Calculated properties

DFT-r2SCAN predicts that Sc2Cu2Sn (P4/mbm) has a Fermi-level DOS including spin-orbit effects of 0.41 per eV per atom.
DFT-HSE06 predicts that orthorhombic Pd2IrS2 (Ibam) has a computed Eg (with SOC) of 0.00 eV.
DFT-r2SCAN predicts that tetragonal Y2GeMoO8 (I-4) has a single-crystal elastic constant C11 of 262 GPa, a single-crystal elastic constant C12 of 139 GPa, a single-crystal elastic constant C13 of 93.0 GPa, a single-crystal elastic constant C33 of 233 GPa, a single-crystal elastic constant C44 of 31.6 GPa and a single-crystal elastic constant C66 of 39.2 GPa.
DFT-HSE06 predicts that orthorhombic Na2AuAs (Cmcm) has a computed min. direct gap of 0.81 eV, a computed Eg (with SOC) of 0.68 eV and a computed minimum direct band gap with spin-orbit coupling of 0.71 eV.
DFT-r2SCAN predicts that tetragonal Ca6AgGa2 (P42/mnm) has a formation enthalpy of -0.31 eV/atom.
DFT-r2SCAN gives cubic Ti6PdGe (Pm-3) a single-crystal elastic constant C11 of 231 GPa, a single-crystal elastic constant C12 of 89.6 GPa and a single-crystal elastic constant C44 of 57.1 GPa.
r²SCAN+U gives triclinic V2O3F2 (P-1) an average Bader volume of V of 7.0 Å^3, an average Bader volume of O of 12.1 Å^3 and an average Bader volume of F of 12.3 Å^3.
r²SCAN+rVV10 gives trigonal Nb3TeCl7 (P-3m1) an ab-plane effective electron mass of 4.9 m_e and an electron mass parallel to the c-axis of 11 m_e.
DFT-r2SCAN predicts that orthorhombic La5RhAu2N (Cmc21) has a 5d orbital population per La atom (occupied states) of 2.0, an occupied La 5d band center relative to the Fermi level of -2.18 eV, a 4f orbital population per La atom (occupied states) of 0.2, an occupied La 4f band center relative to the Fermi level of -2.31 eV, a 4d orbital population per Rh atom (occupied states) of 8.3 and an occupied Rh 4d band center relative to the Fermi level of -2.87 eV.
r²SCAN+rVV10 gives La10Bi3Te3 (P-62m) a L* of 63, an a* coordinate in CIELAB color space of 10, a CIELAB yellow-blue coordinate b* of -3 and a chroma (C*ab) of 11.
DFT-r2SCAN gives rhombohedral La2Zn15Al2 (R-3m) an ε″ (interband, 0.5 eV) of 52, an ε″ (interband, 0.75 eV) of 48, an ε″ (interband, 1 eV) of 45, an ε″ (interband, 1.25 eV) of 47, an ε″ (interband, 1.5 eV) of 44 and an ε″ (interband, 2 eV) of 44.
DFT-r2SCAN gives orthorhombic La4AgSn8 (Pmm2) a first-neighbor distance r(Ag–Sn) of 2.67 Å, a nearest-neighbour spacing d(Sn–Sn) of 2.88 Å and a first-neighbor distance r(La–Sn) of 3.30 Å.